| Crystal | Symmetry | Case | Theory | Result | experimental value |
|---|---|---|---|---|---|
| cubic LiPd2Sn | Fm-3m | - | DFT (PBEsol) | single-crystal elastic constant C44 63.36 GPa; polycrystalline Poisson's ratio ν (Hill average) 0.409 | - |
| cubic boron arsenide | - | (001) in-plane biaxial strain of -2.4% | PBE0@PBE | computed minimum vertical band gap 4.572 eV | unstrained BAs (F-43m): smallest direct gap 4.12 eV (298 K, ellipsometry) |
| gamma-TiCu | P4/nmm | - | DFT (PBEsol) | length of lattice vector a 3.077 Å; length of lattice vector c 5.843 Å; volumetric mass density 6.690 g cm⁻³; avg. NN distance r_NN 2.566 Å | a = 3.118, c = 5.921 Å (θ-CuTi); TiCu (amorphous): density 6.25 g/cm³ |
| B1 strontium selenide | - | (001) in-plane biaxial strain of -2.4% | PET-OMat-S (machine-learned potential) | κ_l,avg (300 K) 15.18 W m-1 K-1; 300 K lattice thermal conductivity (LTC) transverse to the c axis 17.31 W m-1 K-1; c-axis lattice thermal conductivity at 300 K 10.92 W m-1 K-1; average κ_L at 300 K (isotopically pure) 16.11 W m-1 K-1 | - |